First-principles data

With GGA-PBEsol, we obtain for YbCuAs2(100) (P4/nmm, #129) (film 7.8 angstroms in thickness) a calculated VBM–CBM gap of 0.00 eV.
With r²SCAN, we obtain for ordered Rb0.5K0.5CdAs(11-20) (P-3m1, #164) (film 6.8 angstroms in thickness) a calculated VBM–CBM gap of 0.63 eV.
Measurements on CdSiP2 (I-42d) find a band gap of 2.3 eV (chalcopyrite). Calculations on chalcopyrite cadmium silicon diphosphide with HISS yield a calculated VBM–CBM gap of 2.28 eV.
Calculations on BaTeO4 (barium tellurate) (P2_1/c, #14) with sX-LDA yield a calculated VBM–CBM gap of 4.10 eV.
Calculations on Ag2MoTe4 (P-42m) with HSE06 yield a calculated VBM–CBM gap of 0.48 eV.
With LDA, we obtain for MoPt2(001) (Immm, #71) (film 16.5 angstroms in thickness) a calculated VBM–CBM gap of 0.00 eV.
With r²SCAN, we obtain for RhCo(110) (I4_1/amd, #141) (film 6.4 angstroms in thickness) a calculated VBM–CBM gap of 0.00 eV.
Calculations on ordered In0.5Ga0.5As0.5Sb0.5(010) (Cm, #8) (film 6.5 angstroms in thickness) with HSE06 yield a calculated VBM–CBM gap of 0.74 eV.
Calculations on La2Zn6Ge3(10-10) (P-62m, #189) (film 6.6 angstroms in thickness) with HSE06 yield a calculated VBM–CBM gap of 0.00 eV.
With HSE06, we obtain for ScTa4Fe5(101) (P4/mmm, #123) (film 8.9 angstroms in thickness) a calculated VBM–CBM gap of 0.00 eV.
With HSE06, we obtain for a thin (100)-oriented layer of PdAuAg (~9 Å thick, indexed on the ordered crystal's axes) a calculated VBM–CBM gap of 0.00 eV.
Calculations on CoInAgCu2 (Cmcm, #63) with WC yield a calculated VBM–CBM gap of 0.00 eV.
With optB86b-vdW, we obtain for PtTe5(100) (Cmmm, #65) (film 8.2 angstroms in thickness) a calculated VBM–CBM gap of 0.00 eV.
Calculations on CaAu2GaAl(100) (P4/nmm, #129) (film 4.3 angstroms in thickness) with HSE06 yield a calculated VBM–CBM gap of 0.00 eV.
Calculations on V2Ru(10-10) (P-3m1, #164) (film 10.7 angstroms in thickness) with HSE06 yield a calculated VBM–CBM gap of 0.00 eV.
With GGA-PBEsol, we obtain for CoPt2Ni(110) (P4/mmm, #123) (film 5.7 angstroms in thickness) a calculated VBM–CBM gap of 0.00 eV.